scission by HF(aq) with HCl(aq) of the Si–N bond in the Si(NH2)(OH)2-NH2 cluster model of SiN_x, 3 further explicit waters, etchant at 1 mol/L, its parts already together, associative path by LC-ωPBE-D3(BJ)/SMD//B3LYP-D4 (remark: this method missed its lab check) => relative free energy ΔG of the adduct INT3 at 25 °C with the separated reactants as reference -112.1 kJ/mol, ΔG(isolated reactants → Si–N cleavage TS4) at 25 °C -66.8 kJ/mol, ΔG_PC relative to isolated reactants (T = 25 °C) -152.7 kJ/mol
bilayer of HfSSe (Se-Hf-S from the bottom) on GaSe sliding from AbbA BaC to AbbA CbA stacking, sites lettered from the bottom, anions in capitals, strained to a common lattice by rev-vdW-DF2 (remark: not checked against measurements) => cell parameter a 3.728 Å, change in electrostatic potential difference across the slab (vacuum above minus vacuum below) -47.0 mV, switchable 2D polarization (half the absolute change in out-of-plane dipole moment per unit area) 0.208 pC/m
amorphous indium gallium zinc oxide with an atomic ratio of In:Ga:Zn = 1:1:2, In atom (bonded to 6 O; 3.63 Å from the defect) at an O vacancy holding one H (charge +1; as H on metal; the missing O was bonded to 1 Ga and 2 Zn; nearest metals Ga at 1.9 Å, Zn at 1.9 Å, Zn at 2.5 Å, Ga at 3.3 Å and Zn at 3.4 Å) by HSE06 on r2SCAN geometries (remark: such values missed their lab check, which had only other elements; a learned potential made the glass) => QCC C_Q for In-115 -131 MHz
argutite (GeO2), substitutional Ir on the Ge site (Ir_Ge), charge 0, spin 1/2, about D2h symmetry, nucleus: O with 3 Ge at 1.88 to 1.91 Å, 3.93 Å from the atom with the most spin, mean of 8 alike by DFT-HSE06 => isotropic ¹⁷O HFCC -0.81 MHz, uniaxial hyperfine constant b of the oxygen-17 nucleus (A∥ = a + 2b) -0.48 MHz, ¹⁷O quadrupole coupling constant 8.00 MHz, electric field gradient asymmetry parameter 0.09, integrated spin magnetization in the atom's Voronoi volume 0.002 electrons, p-projected spin magnetization within the atom's PAW sphere 0.001 electrons